First-principles data

With PBEsol, we obtain for AlGa2PAs2 (space group I-4m2) (remark: without LO-TO splitting) a highest Γ-point phonon frequency of 387 1/cm.